Calculated properties

Ti$_{3}$Co$_{4}$Ga (R$\bar{3}$m) by r2SCAN meta-GGA => E$_{f}$ -0.46 eV atom⁻¹
La12HfNi23Rh36 (P-6m2) by r2SCAN meta-GGA => E$_{f}$ -0.38 eV atom⁻¹
Ca$_{3}$Fe$_{3}$N$_{5}$ (P$\bar{1}$) by r2SCAN meta-GGA => E$_{f}$ -0.73 eV atom⁻¹
ordered Ta$_{0.75}$Nb$_{0.25}$ (Fm$\bar{3}$m) by r2SCAN meta-GGA => E$_{f}$ 0.00 eV atom⁻¹
Sc$_{3}$IrCu$_{2}$ (P$\bar{3}$m1) by r2SCAN meta-GGA => E$_{f}$ -0.59 eV atom⁻¹
Ta$_{2}$Si (Fddd) by r2SCAN meta-GGA => E$_{f}$ -0.60 eV atom⁻¹ [expt.: Ta2Si (I4/mcm): formation enthalpy = -127 kJ/mol (298 K)]
AgP$_{2}$ (P2$_{1}$/c) by r2SCAN meta-GGA => E$_{f}$ -0.05 eV atom⁻¹ [expt.: formation enthalpy = -44.8 kJ/mol, or -0.155 eV/atom (298 K, relative to white phosphorus)]
AlVW$_{2}$O$_{8}$ (P2/c) by r2SCAN+U => E$_{f}$ -2.46 eV atom⁻¹
Ta$_{3}$SI$_{3}$Br$_{4}$ (P3m1) by rev-vdW-DF2 => E$_{f}$ -0.78 eV atom⁻¹
SrCa$_{3}$Ti$_{4}$O$_{12}$ (Pm) by r2SCAN meta-GGA => E$_{f}$ -3.44 eV atom⁻¹
La$_{3}$BO$_{3}$N$_{2}$ (Pnma) by r2SCAN meta-GGA => E$_{f}$ -2.73 eV atom⁻¹
K$_{4}$Hf$_{5}$O$_{12}$ (P$\bar{3}$m1) by HSE06 hybrid DFT => E$_{f}$ -3.06 eV atom⁻¹
CaPtZn (Cmcm) by r2SCAN meta-GGA => E$_{f}$ -0.81 eV atom⁻¹
CaMg$_{11}$Zn$_{12}$Se$_{24}$ (Pm) by HSEsol => E$_{f}$ -1.14 eV atom⁻¹
alpha-Na$_{2}$UO$_{4}$ by HSE06 hybrid DFT => E$_{f}$ -2.76 eV atom⁻¹ [expt.: formation enthalpy = -452.5 kcal/mol (α, 298 K)]
KNaMg$_{2}$Si$_{4}$O$_{10}$F$_{2}$ (C2) by r2SCAN meta-GGA => E$_{f}$ -3.08 eV atom⁻¹